Computed values

## Zn2SiAs2Se (I-4m2), temperature: 300
DFT-r2SCAN results
lattice thermal conductivity κL in the c direction at 300 K from the phonon BTE with the r2SCAN functional: 11.84 W/mK

## AlN (F-43m), temperature: 300, grain: 2
DFT-r2SCAN results
lattice thermal conductivity κL in the c direction at 300 K from the phonon BTE with the r2SCAN functional: 312.70 W/mK
observed: AlN (P63mc): thermal conductivity 285 W/(m K) (300 K)

## ordered Mg0.5Cd2.5As2 (I4_1/a), temperature: 300
r2SCAN+rVV10 results
lattice thermal conductivity κL in the c direction at 300 K from the phonon BTE with the r2SCAN functional: 0.45 W/mK

## ScTl3Si2Te6 (P-31c), temperature: 300
r2SCAN+rVV10 results
lattice thermal conductivity κL in the c direction at 300 K from the phonon BTE with the r2SCAN functional: 0.37 W/mK

## Au2InAlTe4 (I222), temperature: 300
r2SCAN+rVV10 results
lattice thermal conductivity κL in the c direction at 300 K from the phonon BTE with the r2SCAN functional: 1.53 W/mK

## Te5S (C2), temperature: 300
r2SCAN+rVV10 results
lattice thermal conductivity κL in the c direction at 300 K from the phonon BTE with the r2SCAN functional: 0.95 W/mK

## RbInAs4 (C2), temperature: 300
r2SCAN+rVV10 results
lattice thermal conductivity κL in the c direction at 300 K from the phonon BTE with the r2SCAN functional: 0.60 W/mK

## 4H-SiC (P6_3mc), temperature: 300
DFT-r2SCAN results
lattice thermal conductivity κL in the c direction at 300 K from the phonon BTE with the r2SCAN functional: 334.25 W/mK
observed: thermal conductivity 345 W/(m K) (4H, single crystal, along c, 300 K, semi-insulating)

## HgAsP (Pna2_1), temperature: 300
DFT-r2SCAN results
lattice thermal conductivity κL in the c direction at 300 K from the phonon BTE with the r2SCAN functional: 1.33 W/mK

## delafossite AlAuO2 (R-3m), temperature: 300
DFT-r2SCAN results
lattice thermal conductivity κL in the c direction at 300 K from the phonon BTE with the r2SCAN functional: 34.64 W/mK

## Al4Si4C7 (R-3m), temperature: 300
DFT-r2SCAN results
lattice thermal conductivity κL in the c direction at 300 K from the phonon BTE with the r2SCAN functional: 44.17 W/mK

## Al2AgTlSi2O8 (R3), temperature: 300
DFT-r2SCAN results
lattice thermal conductivity κL in the c direction at 300 K from the phonon BTE with the r2SCAN functional: 1.10 W/mK

## Zr2La2O5S2 (I4/mmm), temperature: 300
DFT-r2SCAN results
lattice thermal conductivity κL in the c direction at 300 K from the phonon BTE with the r2SCAN functional: 4.10 W/mK

## MoSiP3 (P-3m1), temperature: 300
r2SCAN+rVV10 results
lattice thermal conductivity κL in the c direction at 300 K from the phonon BTE with the r2SCAN functional: 2.12 W/mK

## Sc2GeS5 (Imm2), temperature: 300
DFT-r2SCAN results
lattice thermal conductivity κL in the c direction at 300 K from the phonon BTE with the r2SCAN functional: 4.96 W/mK

## potassium aluminum antimonide KAlSb4 (Pnma), temperature: 300
r2SCAN+rVV10 results
lattice thermal conductivity κL in the c direction at 300 K from the phonon BTE with the r2SCAN functional: 0.79 W/mK